Calculated properties

Within rev-vdW-DF2, Ru(0001) with one Ru atom 2.1 Å below the surface replaced by Co (remark: this method missed its lab check on pure metals; its moment differs between functionals, so its structure may too) is found to have a substitution energy (Co taken from ferromagnetic solid Co, Ru returned to solid Ru) of 0.41 eV.